## 1T-PtSe2 [P-3m1], 2D form, 5-layer
PBE+D3(BJ) results
cleavage energy: 0.7 J/m^2

## HfSSe [P3m1], 2D form, 2-layer
DFT-LDA results
cleavage energy: 0.2 J/m^2

## Mg2H2O3 [P-3m1], sheet, 2 layers
rev-vdW-DF2 results
cleavage energy: 0.4 J/m^2

## 4H-SnS2 [P63mc], sheet, 3 layers
PET-OMAD-S+D3(BJ) (machine-learned potential) results
cleavage energy: 0.5 J/m^2

## ZrSn3Se8 [P-3m1], sheet, 1 layer
optB88-vdW results
cleavage energy: 0.4 J/m^2

## 1T-HfSe2, 2D form, 4-layer
PBE+D3(BJ) results
cleavage energy: 0.5 J/m^2

## BiSb5Te9 [Cm], 2D form, number of layers: 1
r2SCAN+D3(BJ) results
cleavage energy: 0.3 J/m^2

## PbBr2 [Cmce], 2D form, 2-layer
DFT-LDA results
cleavage energy: 0.1 J/m^2

## InTe [P-6m2], 2D form, number of layers: 1
PBE+D3(BJ) results
cleavage energy: 0.3 J/m^2

## W2S3Se [Cm], 2D form, 3-layer
PBE+D3(BJ) results
cleavage energy: 0.6 J/m^2

## Sb8Se5STe6 [P1], 2D form, number of layers: 1
PET-OMAD-S+D3(BJ) (machine-learned potential) results
cleavage energy: 0.7 J/m^2

## InGa3Se4 [P2_1/m], 2D form, 2-layer
PET-OMAD-S+D3(BJ) (machine-learned potential) results
cleavage energy: 0.5 J/m^2

## ZrPtSe4 [P2/m], sheet, 2 layers
PBE+D3(BJ) results
remark: doubtful: the cells may differ in a second way, such as a distortion that only some of them made, so their differences needn't come from the stated change
cleavage energy: 0.2 J/m^2

## 2H-VS2, 2D form, 4-layer
PBE+D3(BJ) results
cleavage energy: 0.6 J/m^2

## VSnS3Se [Cm], 2D form, 2-layer
PBE+D3(BJ) results
cleavage energy: 0.4 J/m^2

## Sb3GaSe4Te2 [Cm], sheet, 1 layer
r2SCAN+D3(BJ) results
cleavage energy: 0.3 J/m^2

## Hg2PBr [R3m], 2D form, 3-layer
PBE+D4 results
cleavage energy: 0.3 J/m^2

## Bi2ScSbSe2Te4 [Pm], 2D form, number of layers: 1
SevenNet-0+D3(BJ) (machine-learned potential) results
cleavage energy: 0.4 J/m^2

## InGaSSe [R3m], 2D form, number of layers: 1
PBE+D3(BJ) results
cleavage energy: 0.3 J/m^2

## gamma-HAlO2 [Cmc2_1], 2D form, 3-layer
PBE+D3 results
cleavage energy: 1.2 J/m^2

## CaCdBr4 [P2/m], 2D form, number of layers: 1
DFT-LDA results
cleavage energy: 0.1 J/m^2

## SnGeSeTe [Pm], sheet, 1 layer
rev-vdW-DF2 results
cleavage energy: 0.5 J/m^2

## LiBiBr4 [C2/m], 2D form, number of layers: 1
PET-OMAD-S+D3(BJ) (machine-learned potential) results
cleavage energy: 0.3 J/m^2

## Sn5S7Se3 [Cm], sheet, 2 layers
PET-OMAD-S+D3(BJ) (machine-learned potential) results
cleavage energy: 0.5 J/m^2